Compound	Space group	Case	Method	Remark	Result
InSnSb	I4mm	on the lattice of InSnBi	r2SCAN meta-GGA	doubtful	mean Fermi velocity ⟨vF⟩ 9.007 10⁵ m/s
full-Heusler Co2FeGe	-	+2% (001) biaxial strain	DFT-LDA	-	mean Fermi velocity ⟨vF⟩ 2.102 10⁵ m/s; spin polarisation of the electronic states near the Fermi level -66.41 %; largest local spin magnetic moment μ_spin 2.627 Bohr magnetons; ΔE vs. the undeformed cell 4.103 meV atom⁻¹; average in-plane normal stress (+ tensile, − compressive) 3.307 GPa
Al2MnV	P4/mmm, no. 123	-	DFT-LDA	doubtful	mean Fermi velocity ⟨vF⟩ 3.086 10⁵ m/s
tetragonal CsO2	I4/mmm, no. 139	+2.4% biaxial strain parallel to (001), zero out-of-plane strain	optB88-vdW	-	mean Fermi velocity ⟨vF⟩ 0.918 10⁵ m/s; ΔE vs. the undeformed cell 4.586 meV atom⁻¹; average in-plane normal stress (+ tensile, − compressive) 1.430 GPa
AuPTe	Cm, no. 8	uniaxial strain ε = +1.2% along [010]	WC	doubtful	mean Fermi velocity ⟨vF⟩ 6.719 10⁵ m/s
Ag2CuIn	P4/mmm	-	r2SCAN meta-GGA	doubtful	mean Fermi velocity ⟨vF⟩ 12.41 10⁵ m/s
CdCoRuV	P4mm, no. 99	-	DFT (PBEsol)	doubtful	mean Fermi velocity ⟨vF⟩ 2.415 10⁵ m/s
CuW2Ta	Fm-3m, no. 225	-	HSE06 hybrid DFT	doubtful	mean Fermi velocity ⟨vF⟩ 2.990 10⁵ m/s
MgAl	C2/m	-	HSE06 hybrid DFT	doubtful	mean Fermi velocity ⟨vF⟩ 11.58 10⁵ m/s
ZrSrPI	R3m, no. 160	-	MS0	-	mean Fermi velocity ⟨vF⟩ 1.612 10⁵ m/s
PdSrAs	P-6m2, no. 187	-	DFT-LDA	-	mean Fermi velocity ⟨vF⟩ 5.512 10⁵ m/s
TiSi	P4/mmm	-	HSE06 hybrid DFT	doubtful	mean Fermi velocity ⟨vF⟩ 6.105 10⁵ m/s